We ran r²SCAN+rVV10 on CdZnTeSe (I2$_{1}$2$_{1}$2$_{1}$) (at 300 K) and found that its median free path (heat carriers) is 100 nm, its median speed (heat carriers) is 1.9 km/s and its median lifetime (heat carriers) is 55 ps.

We ran r²SCAN+U+rVV10 on O1-cobalt dioxide (at 600 K) and found that its median free path (heat carriers) is 36 nm, its median speed (heat carriers) is 5.1 km/s and its median lifetime (heat carriers) is 6.5 ps.

We ran r²SCAN on the strontium calcium palladium oxide Sr$_{7}$CaPd$_{2}$O$_{12}$ (R32) (at 300 K) and found that its median free path (heat carriers) is 31 nm, its median speed (heat carriers) is 3.0 km/s and its median lifetime (heat carriers) is 7.9 ps.

We ran r²SCAN on the lithium ruthenium oxide Li$_{3}$RuO$_{4}$ (P2/c) (at 300 K) and found that its median free path (heat carriers) is 20 nm, its median speed (heat carriers) is 3.9 km/s and its median lifetime (heat carriers) is 4.2 ps.

We ran r²SCAN on Al6Ge5 (R-3c) (at 300 K) and found that its median free path (heat carriers) is 190 nm, its median speed (heat carriers) is 3.0 km/s and its median lifetime (heat carriers) is 44 ps.

We ran r²SCAN on SrSnGeO$_{5}$ (C2/c) (at 300 K) and found that its median free path (heat carriers) is 18 nm, its median speed (heat carriers) is 3.0 km/s and its median lifetime (heat carriers) is 5.3 ps.

When 6H-BaRuO3 (P63/mmc) (at 300 K) is calculated with r²SCAN, the median free path (heat carriers) is 17 nm, the median speed (heat carriers) is 2.7 km/s and the median lifetime (heat carriers) is 6.1 ps.

When the ruthenium phosphide RuP$_{3}$ (P$\bar{1}$) (at 300 K) is calculated with r²SCAN, the median free path (heat carriers) is 150 nm, the median speed (heat carriers) is 4.4 km/s and the median lifetime (heat carriers) is 31 ps.

When MgSb$_{2}$S$_{4}$ (C2/m) (at 300 K) is calculated with r²SCAN+rVV10, the median free path (heat carriers) is 25 nm, the median speed (heat carriers) is 2.2 km/s and the median lifetime (heat carriers) is 11 ps.

We ran r²SCAN on the Nb-V-Al compound NbV$_{2}$Al (Fm$\bar{3}$m) (at 300 K) and found that its median free path (heat carriers) is 67 nm, its median speed (heat carriers) is 3.0 km/s and its median lifetime (heat carriers) is 22 ps.

We ran r²SCAN on the copper zirconium titanium oxide CuZrTiO$_{5}$ (P2$_{1}$2$_{1}$2$_{1}$) (at 300 K) and found that its median free path (heat carriers) is 22 nm, its median speed (heat carriers) is 3.3 km/s and its median lifetime (heat carriers) is 6.8 ps.

We ran r²SCAN+rVV10 on the silver magnesium aluminum telluride AgMg$_{2}$AlTe$_{4}$ (I$\bar{4}$2m) (at 300 K) and found that its median free path (heat carriers) is 96 nm, its median speed (heat carriers) is 1.7 km/s and its median lifetime (heat carriers) is 48 ps.

When nickel chromite (NiCr$_{2}$O$_{4}$) (Ima2) (at 600 K) is calculated with r²SCAN+U, the median free path (heat carriers) is 17 nm, the median speed (heat carriers) is 3.6 km/s and the median lifetime (heat carriers) is 4.3 ps.

When the dysprosium hafnium sulfide Dy$_{2}$HfS$_{5}$ (Pnma) (at 300 K) is calculated with r²SCAN, the median free path (heat carriers) is 44 nm, the median speed (heat carriers) is 2.4 km/s and the median lifetime (heat carriers) is 17 ps.

When the ruthenium zirconium germanide Ru$_{2}$ZrGe (Fm$\bar{3}$m) (at 600 K) is calculated with r²SCAN, the median free path (heat carriers) is 11 nm, the median speed (heat carriers) is 2.7 km/s and the median lifetime (heat carriers) is 4.6 ps.

When the strontium tin selenide SrSn$_{4}$Se$_{8}$ (R$\bar{3}$m) (at 300 K) is calculated with r²SCAN+rVV10, the median free path (heat carriers) is 14 nm, the median speed (heat carriers) is 1.5 km/s and the median lifetime (heat carriers) is 8.0 ps.